Calculated properties

[r²SCAN] amorphous InGaZnO4, O atom (bonded to 1 In, 1 Ga and 1 Zn; 1.81 Å from the defect) at interstitial H (charge -1; as a hydroxyl; nearest metals Ga at 2.6 Å, Zn at 2.6 Å, Zn at 2.7 Å, In at 3.0 Å and Ga at 3.2 Å) (remark: such values missed their lab check; a learned potential made the glass; it may ionize in a larger cell; metals trap two of the electrons, and in HSE06 such forms are almost never as stable as charge +1; includes a lasting rearrangement of the glass): quadrupole coupling C_Q of ¹⁷O = 4.05 MHz, field-gradient asymmetry η = 0.62